Computed values

G0W0 from r2SCAN run on calcium peroxide in Pa3̄ finished: calculated minimum direct band gap (G0W0+SOC) = 7.15 eV, calculated G0W0+SOC direct–fundamental gap difference = 0.11 eV
r2SCAN run on O1 Sb2 Zr4 in I4/mmm finished: net magnetic moment μ = 0.00 Bohr magnetons per atom
r2SCAN run on Be1 Mo1 Si1 in Pnma finished: formation enthalpy = -0.29 eV atom⁻¹
r2SCAN run on ordered Hf₀.₅Ti₀.₅Fe in Fm3̄m finished: G = 104 GPa, Young's modulus of elasticity = 265 GPa
r2SCAN+rVV10 run on Pt2 Sn3 Zr1 in P4̄m2 finished: volume per atom = 21.9 Å^3/atom
r2SCAN run on As1 Ni1 Ta1 in Pnma finished: calculated energy gap = 0.00 eV
r2SCAN run on Hg2 Na1 in P6/mmm finished: density = 9.67 g cm⁻³, E_compound − E_competing phases = -19 meV/atom, atomisation energy per atom = 0.94 eV atom⁻¹, electronic DOS g(E_F) = 0.32 per eV per atom [expt.: density = 9.96 g/cm³ (modified AlB2 type, X-ray density from lattice parameters)]
r2SCAN run on Rh1 Te8 Zr4 in P3̄m1 finished: density = 6.79 g cm⁻³, E_compound − E_competing phases = 44 meV/atom, atomisation energy per atom = 4.53 eV atom⁻¹, electronic DOS g(E_F) = 0.47 per eV per atom
HSE06 run on Al2 Li1 Mg2 O48 Rb1 Si16 V4 in P1̄ finished: calculated min. direct gap = 4.68 eV
r2SCAN run on Be2Ge2SbAs3 in C2 finished: net magnetic moment μ = 0.00 Bohr magnetons per atom
r2SCAN run on Ni1 Pt1 W1 in Pmmn (remark: with spin-orbit coupling) finished: E_compound − E_competing phases = 54 meV/atom
r2SCAN+rVV10 run on Ir1 Os1 S1 Sb1 Se1 Te1 (010) in Pca2₁ finished: surface energy σ = 1.17 J m⁻²
r2SCAN run on HfIrAs in Pnma finished: bulk modulus = 212 GPa
the study of doping limits (r2SCAN+rVV10, against HSE06's band edges) run on Cl2 N1 Nb1 in C2/m finished: E_C − E_F at the n-type doping limit = -0.36 eV
r2SCANh run on As1 Cd2 I2 P1 Zn2 in Pc finished: volume per atom = 29.5 Å^3/atom
r2SCAN run on B20 Hg4 Sc11 in P6̄m2 finished: formation enthalpy = -0.79 eV atom⁻¹